Relaxed structures from a DFT study of the P vacancy at the P core of the 30° Shockley partial in InP (F-43m)

They can include metastable forms and reference structures, such as a clean host or a free molecule. Learned potentials proposed many of the starting structures, and made any amorphous part.

The defect in the dipole's cell (In288P287, charge +1), relaxed in r2SCAN:
575
Lattice="22.3452 -20.4671 0.9988 21.172 20.4671 -0.9253 0 0 16.707" pbc="T T T"
P 13.011 9.797 -0.417
In 27.55 7.22 -0.25
In 15.44 10.634 -0.281
In 29.913 10.648 -0.324
P 17.892 6.389 -0.24
P 25.143 6.376 -0.195
In 20.313 7.228 -0.197
P 20.287 9.784 -0.206
P 27.518 9.782 -0.245
In 22.701 10.63 -0.197
P 15.472 13.194 -0.248
In 17.895 14.042 -0.166
In 25.113 14.042 -0.185
P 22.709 13.19 -0.149
P 17.971 16.599 -0.066
P 25.156 16.604 -0.079
In 20.392 17.467 -0.04
In 27.997 -2.977 0.224
In 13.597 -3.042 0.273
P 32.979 -3.737 0.364
In 11.188 -6.538 0.51
In 32.952 -6.316 0.477
P 11.222 -3.98 0.515
P 8.748 -7.265 0.649
In 6.375 -3.007 0.749
In 35.419 -2.926 0.853
P 6.577 -0.439 0.936
In 4.162 0.447 1.029
P 42.973 -0.442 1.118
In 40.574 0.424 1.18
P 35.625 -0.395 1.29
P 4.426 2.995 1.261
In 6.855 3.868 1.28
P 6.923 6.411 1.416
In 35.927 3.883 1.526
P 11.804 2.882 1.648
P 35.97 6.436 1.567
In 9.366 7.213 1.59
P 33.522 3.127 1.695
P 14.218 6.347 1.74
In 31.145 7.281 1.712
P 31.131 9.832 1.745
In 11.798 10.677 1.653
In 12.151 0.355 1.755
In 14.265 3.781 1.806
P 28.76 6.385 1.832
In 16.65 7.206 1.837
P 16.645 9.768 1.818
P 19.173 2.972 1.933
In 28.824 3.823 1.889
P 21.518 6.373 1.898
In 23.932 7.216 1.894
P 23.898 9.774 1.89
In 19.067 10.621 1.881
In 26.307 10.61 1.852
P 19.091 13.182 1.926
P 26.288 13.174 1.9
In 21.504 14.038 1.947
P 31.265 -0.451 1.976
P 26.424 2.969 1.952
In 21.59 3.818 1.956
P 21.567 16.599 2.047
In 23.971 17.471 2.025
P 16.935 -0.436 2.144
P 24.171 -0.441 2.093
In 19.341 0.425 2.109
In 26.573 0.414 2.061
P 21.929 -3.838 2.242
P 19.535 -17.484 2.308
In 21.939 -16.619 2.26
P 22.008 -14.062 2.34
In 24.421 -13.207 2.341
P 19.587 -7.24 2.347
In 21.999 -6.393 2.327
P 29.234 -3.836 2.346
In 17.12 -2.987 2.274
In 24.343 -2.991 2.255
In 33.51 0.66 2.336
In 17.201 -13.198 2.404
P 17.205 -10.643 2.43
P 24.447 -10.65 2.367
In 19.613 -9.797 2.374
In 26.866 -9.8 2.408
P 26.858 -7.243 2.373
In 14.767 -6.423 2.445
In 29.281 -6.391 2.449
P 14.726 -3.864 2.389
In 31.654 -2.948 2.389
P 31.731 -10.682 2.549
In 12.377 -9.83 2.576
P 12.363 -7.272 2.627
P 34.166 -7.216 2.593
In 9.971 -3.556 2.629
In 7.515 -6.484 2.751
In 36.601 -6.398 2.827
P 7.513 -3.892 2.834
P 36.662 -3.84 2.923
In 39.108 -3.009 3.027
P 3 -0.435 3.12
In 7.364 0.592 3.088
P 39.377 -0.461 3.249
In 0.597 0.436 3.17
In 36.984 0.373 3.36
P 8.099 2.979 3.401
P 37.1 2.957 3.579
In 10.61 3.701 3.744
P 10.574 6.285 3.702
In 34.774 7.261 3.674
In 32.379 3.983 3.811
P 32.343 6.513 3.804
In 12.994 7.202 3.815
P 13.002 9.775 3.759
P 15.487 2.948 3.934
P 17.87 6.356 3.937
In 27.551 7.224 3.923
P 27.518 9.782 3.932
In 15.428 10.63 3.895
In 29.92 10.632 3.85
P 15.455 13.193 3.928
P 30.034 2.967 3.964
In 17.929 3.797 4.002
In 25.213 3.816 4.032
P 25.145 6.373 3.979
In 20.293 7.207 3.98
P 20.276 9.766 3.97
In 22.689 10.617 3.982
P 22.7 13.178 4.028
In 17.879 14.037 4.016
In 25.104 14.028 4.009
P 13.034 -0.467 4.146
In 15.547 0.398 4.134
In 30.122 0.387 4.103
P 22.807 2.967 4.051
P 17.945 16.596 4.123
P 25.152 16.593 4.095
In 20.362 17.464 4.144
P 27.73 -0.451 4.187
P 20.574 -0.443 4.178
In 22.97 0.416 4.171
P 23.135 -17.475 4.347
In 25.549 -16.608 4.349
In 20.724 -2.994 4.326
In 18.318 -16.631 4.404
P 25.629 -14.054 4.434
In 20.796 -13.21 4.433
P 23.21 -7.243 4.424
In 18.386 -6.4 4.439
P 18.321 -3.846 4.36
P 25.564 -3.845 4.363
In 13.486 -2.986 4.434
In 27.985 -2.993 4.408
P 18.39 -14.068 4.48
In 28.047 -13.195 4.496
P 20.815 -10.651 4.46
P 28.091 -10.638 4.509
In 16.005 -9.811 4.531
In 23.228 -9.8 4.451
P 15.984 -7.258 4.516
In 25.629 -6.399 4.45
P 32.993 -3.727 4.538
P 13.603 -10.659 4.634
In 30.521 -9.791 4.616
P 30.536 -7.22 4.557
In 11.139 -6.462 4.735
In 32.956 -6.309 4.652
P 8.73 -7.276 4.829
P 11.106 -3.854 4.818
In 6.382 -3.042 4.989
In 35.46 -2.969 5.024
In 33.596 0.652 5.135
P 6.594 -0.477 5.202
In 4.164 0.442 5.237
P 42.895 -0.443 5.305
In 40.499 0.425 5.382
P 4.422 2.99 5.437
P 35.843 -0.472 5.492
In 6.851 3.853 5.509
P 6.923 6.402 5.587
In 35.952 3.891 5.685
P 35.977 6.441 5.752
In 9.366 7.205 5.767
In 11.796 10.675 5.827
P 11.832 2.872 5.905
P 33.564 3.103 5.868
P 14.222 6.353 5.927
In 31.137 7.285 5.913
P 31.128 9.831 5.931
In 14.269 3.791 6.011
In 28.812 3.825 6.031
P 28.754 6.385 6.006
In 16.652 7.21 6.014
P 16.644 9.77 5.991
In 26.302 10.603 6.031
P 19.172 2.967 6.101
P 26.414 2.967 6.125
In 21.59 3.811 6.129
P 21.516 6.366 6.071
In 23.93 7.209 6.067
P 23.894 9.766 6.066
In 19.066 10.619 6.056
P 19.088 13.177 6.099
P 26.289 13.16 6.082
In 21.499 14.034 6.124
P 16.904 -0.441 6.19
P 31.469 -0.381 6.178
In 19.318 0.416 6.215
P 21.558 16.594 6.216
In 23.961 17.463 6.204
P 24.145 -0.447 6.282
In 26.536 0.413 6.261
In 21.919 -16.614 6.439
P 21.926 -3.842 6.429
In 17.097 -2.988 6.426
In 24.339 -2.996 6.436
In 12.052 0.363 6.443
P 19.514 -17.483 6.484
P 22.001 -14.058 6.517
In 24.412 -13.197 6.521
P 24.447 -10.641 6.543
P 19.586 -7.241 6.533
In 21.997 -6.396 6.509
P 14.704 -3.858 6.503
P 29.261 -3.813 6.519
In 17.208 -13.196 6.582
P 17.207 -10.641 6.615
In 19.614 -9.796 6.555
In 26.867 -9.79 6.589
P 26.867 -7.231 6.55
In 14.771 -6.416 6.598
In 29.292 -6.374 6.624
In 31.684 -2.905 6.564
P 31.73 -10.689 6.719
In 12.383 -9.862 6.729
P 12.385 -7.313 6.758
P 34.163 -7.219 6.768
In 7.517 -6.482 6.941
In 36.597 -6.403 7.017
In 9.888 -3.121 6.991
P 7.505 -3.931 7.054
P 36.649 -3.846 7.131
In 39.087 -2.994 7.218
P 2.952 -0.441 7.283
In 0.567 0.441 7.322
In 7.652 0.482 7.347
P 39.319 -0.443 7.474
In 36.924 0.452 7.614
P 8.082 2.99 7.599
P 9.901 -0.633 7.739
P 37.1 3.007 7.77
In 10.565 3.754 7.926
P 10.575 6.328 7.887
In 34.764 7.268 7.857
P 13.006 9.793 7.936
In 32.365 3.898 7.96
P 32.352 6.454 7.974
In 12.998 7.223 7.995
In 29.907 10.63 8.032
P 15.551 2.972 8.113
P 29.997 3 8.131
P 17.892 6.385 8.113
In 27.546 7.21 8.104
P 20.283 9.779 8.147
P 27.512 9.768 8.11
In 15.436 10.632 8.074
P 15.468 13.192 8.105
In 30.178 0.452 8.209
P 22.804 2.964 8.228
In 17.966 3.835 8.178
In 25.213 3.812 8.211
P 25.138 6.369 8.157
In 20.312 7.223 8.156
In 22.695 10.622 8.159
P 22.697 13.18 8.206
In 17.89 14.04 8.191
In 25.101 14.027 8.182
P 20.513 -0.435 8.34
P 27.783 -0.434 8.334
In 15.843 0.435 8.321
In 22.924 0.411 8.347
P 17.963 16.598 8.291
P 25.126 16.584 8.276
In 20.382 17.467 8.325
P 13.501 -0.492 8.367
P 23.126 -17.472 8.518
In 25.541 -16.6 8.525
P 18.292 -3.834 8.529
P 25.577 -3.835 8.538
In 20.7 -2.985 8.498
In 18.329 -16.622 8.591
P 25.627 -14.047 8.606
In 20.799 -13.206 8.615
P 20.821 -10.648 8.639
In 23.233 -9.797 8.631
P 23.218 -7.24 8.601
In 18.368 -6.392 8.616
In 25.635 -6.39 8.626
In 13.548 -3.041 8.62
In 27.998 -2.978 8.577
P 18.394 -14.062 8.66
In 28.051 -13.204 8.675
P 28.091 -10.644 8.685
In 15.989 -9.801 8.707
P 15.961 -7.242 8.694
P 30.532 -7.224 8.732
P 32.979 -3.738 8.718
P 13.582 -10.642 8.827
In 30.52 -9.795 8.789
In 32.952 -6.317 8.829
In 11.174 -6.575 8.874
P 11.231 -4.057 8.888
P 8.738 -7.293 9.005
In 6.335 -3.008 9.151
In 35.42 -2.925 9.207
P 6.38 -0.447 9.319
In 4.05 0.482 9.41
P 42.951 -0.443 9.5
In 40.558 0.424 9.546
P 35.629 -0.395 9.646
P 4.404 3.015 9.615
In 6.853 3.852 9.683
P 6.92 6.405 9.774
In 35.928 3.882 9.884
P 35.971 6.435 9.93
In 9.36 7.222 9.95
P 9.976 -0.63 9.985
P 11.899 2.934 10.035
In 11.798 10.682 10.006
P 33.522 3.127 10.05
P 14.249 6.391 10.098
In 31.145 7.283 10.068
P 31.131 9.832 10.104
In 14.312 3.837 10.17
In 28.823 3.823 10.243
P 28.76 6.386 10.188
In 16.675 7.234 10.193
In 23.938 7.221 10.247
P 16.658 9.79 10.172
P 23.906 9.779 10.243
In 19.079 10.635 10.236
In 26.314 10.623 10.205
P 31.267 -0.45 10.33
P 19.186 2.977 10.283
P 26.422 2.97 10.305
In 21.599 3.823 10.308
P 21.526 6.377 10.25
P 19.098 13.193 10.281
P 26.312 13.181 10.25
In 21.511 14.045 10.306
P 24.165 -0.44 10.436
In 12.261 0.419 10.384
In 19.349 0.427 10.442
In 26.569 0.415 10.411
P 21.573 16.603 10.406
In 23.98 17.473 10.391
P 16.949 -0.43 10.467
In 21.927 -16.615 10.62
P 21.926 -3.836 10.593
In 17.108 -2.982 10.623
In 24.34 -2.989 10.606
P 19.526 -17.484 10.664
P 22.004 -14.058 10.696
In 24.416 -13.202 10.702
P 24.446 -10.645 10.722
In 19.613 -9.796 10.728
P 19.587 -7.239 10.7
P 26.858 -7.24 10.728
In 21.998 -6.391 10.68
P 14.715 -3.854 10.73
P 29.234 -3.834 10.699
In 31.655 -2.947 10.742
In 33.513 0.659 10.691
In 17.202 -13.198 10.759
P 17.205 -10.642 10.783
In 26.865 -9.796 10.764
In 14.757 -6.41 10.792
In 29.281 -6.39 10.801
P 31.729 -10.674 10.899
In 12.375 -9.82 10.94
P 34.167 -7.212 10.946
In 9.977 -3.087 10.869
P 12.36 -7.267 10.993
In 7.535 -6.432 11.1
In 36.601 -6.395 11.182
P 7.575 -3.879 11.17
In 7.839 0.433 11.223
P 36.662 -3.837 11.279
In 39.108 -3.008 11.387
P 2.985 -0.436 11.517
P 39.376 -0.461 11.62
In 0.593 0.439 11.551
In 36.983 0.372 11.722
P 8.147 2.943 11.736
P 37.1 2.956 11.937
In 34.772 7.271 12.033
In 10.608 3.753 12.066
P 10.588 6.331 12.054
P 13.011 9.798 12.113
In 32.378 3.985 12.165
P 32.344 6.516 12.16
In 13.008 7.228 12.168
In 15.438 10.645 12.25
In 29.927 10.663 12.202
P 15.542 2.982 12.289
P 30.033 2.969 12.318
P 17.896 6.383 12.291
P 25.152 6.382 12.333
In 20.316 7.229 12.334
In 27.557 7.238 12.277
P 20.294 9.786 12.324
P 27.528 9.797 12.285
In 22.708 10.637 12.335
P 15.462 13.206 12.283
P 22.813 2.973 12.406
In 17.967 3.828 12.358
In 25.217 3.824 12.387
P 22.728 13.198 12.381
In 17.887 14.046 12.371
In 25.136 14.056 12.352
P 25.215 16.619 12.442
P 20.583 -0.436 12.52
P 27.726 -0.449 12.539
In 15.697 0.438 12.523
In 22.977 0.421 12.519
In 30.119 0.388 12.455
P 17.955 16.602 12.481
In 20.374 17.467 12.503
P 13.279 -0.44 12.573
P 23.131 -17.47 12.702
In 25.546 -16.602 12.709
P 18.32 -3.842 12.706
P 25.562 -3.841 12.715
In 20.722 -2.987 12.676
In 18.317 -16.63 12.763
P 18.391 -14.067 12.835
P 25.629 -14.048 12.792
In 20.796 -13.209 12.791
P 20.815 -10.649 12.815
In 23.228 -9.798 12.808
P 23.209 -7.24 12.778
In 18.383 -6.397 12.79
In 25.628 -6.396 12.804
In 13.483 -2.99 12.792
In 27.983 -2.991 12.761
In 28.051 -13.193 12.853
P 28.092 -10.634 12.863
In 16.005 -9.806 12.882
P 15.981 -7.254 12.862
P 30.536 -7.214 12.91
P 32.992 -3.724 12.892
P 13.601 -10.648 12.998
In 30.52 -9.783 12.968
In 11.116 -6.335 13.049
In 32.956 -6.306 13.006
P 11.066 -3.744 13.082
P 8.742 -7.246 13.177
In 6.453 -2.975 13.296
In 35.458 -2.968 13.379
P 6.79 -0.423 13.437
In 4.34 0.436 13.533
In 33.593 0.653 13.49
P 42.908 -0.442 13.687
In 40.51 0.427 13.75
P 4.451 2.992 13.773
In 6.883 3.833 13.81
P 35.838 -0.471 13.85
P 6.936 6.392 13.929
In 35.952 3.893 14.04
P 35.978 6.443 14.105
In 9.365 7.227 14.111
P 11.867 2.923 14.216
P 33.564 3.104 14.222
In 11.8 10.684 14.181
In 14.29 3.816 14.346
P 14.242 6.377 14.276
In 31.139 7.299 14.266
P 16.657 9.788 14.344
P 31.128 9.847 14.283
In 28.813 3.832 14.385
P 21.53 6.382 14.428
P 28.757 6.394 14.36
In 16.668 7.23 14.365
In 23.943 7.227 14.421
P 23.913 9.786 14.42
In 19.079 10.633 14.408
In 26.32 10.635 14.382
P 26.326 13.197 14.433
P 31.465 -0.38 14.531
P 19.19 2.979 14.463
P 26.416 2.972 14.48
In 21.604 3.826 14.487
P 19.105 13.191 14.452
In 21.518 14.048 14.472
In 24.005 17.476 14.536
P 16.988 -0.438 14.574
P 24.143 -0.442 14.637
In 19.38 0.429 14.585
In 26.536 0.417 14.615
P 21.594 16.607 14.568
In 12.078 0.396 14.674
P 19.519 -17.481 14.841
In 21.926 -16.616 14.797
P 21.925 -3.837 14.781
In 17.108 -2.989 14.78
In 24.339 -2.991 14.789
P 22.004 -14.058 14.874
In 17.208 -13.193 14.936
In 24.415 -13.198 14.879
P 24.449 -10.641 14.899
In 19.614 -9.794 14.908
In 26.869 -9.788 14.942
P 19.584 -7.238 14.885
P 26.867 -7.23 14.904
In 14.772 -6.422 14.949
In 21.996 -6.392 14.862
P 14.716 -3.871 14.854
P 29.259 -3.812 14.873
In 31.682 -2.904 14.918
P 17.207 -10.638 14.967
In 29.292 -6.373 14.979
P 31.732 -10.671 15.073
In 12.372 -9.813 15.077
P 12.361 -7.253 15.077
P 34.165 -7.211 15.123
In 7.553 -6.413 15.283
In 9.959 -2.905 15.289
In 36.6 -6.399 15.371
P 7.594 -3.854 15.379
P 36.651 -3.843 15.486
In 39.089 -2.993 15.572
P 3.067 -0.43 15.594
In 7.92 0.457 15.622
In 0.651 0.435 15.67
P 39.316 -0.442 15.831
P 8.096 3.001 15.924
In 36.922 0.453 15.969
P 10.188 -0.501 16.136
P 37.102 3.008 16.123
In 10.552 3.777 16.212
P 10.581 6.346 16.227
In 34.761 7.277 16.204
In 32.364 3.901 16.312
P 32.352 6.457 16.324
In 13.002 7.228 16.339
P 15.548 2.969 16.463
P 29.997 3.002 16.483
In 17.963 3.839 16.532
P 13.577 -0.515 16.612
In 30.176 0.454 16.562
P 22.809 2.969 16.587
In 25.217 3.819 16.567
P 20.53 -0.432 16.721
P 27.781 -0.433 16.688
In 15.9 0.44 16.687
In 22.938 0.415 16.714
P 23.15 -17.475 16.868
In 18.332 -16.621 16.945
In 25.569 -16.616 16.864
P 18.299 -3.836 16.885
P 25.576 -3.835 16.891
In 20.707 -2.984 16.856
P 18.395 -14.061 17.014
P 25.638 -14.059 16.959
In 20.8 -13.206 16.968
In 28.06 -13.208 17.01
P 20.821 -10.647 16.992
P 28.094 -10.647 17.036
In 23.233 -9.796 16.985
P 15.962 -7.245 17.047
P 23.218 -7.239 16.953
In 18.37 -6.393 16.971
In 25.635 -6.39 16.98
In 15.991 -9.803 17.06
In 30.521 -9.794 17.145
P 30.532 -7.223 17.088
P 13.578 -10.63 17.164
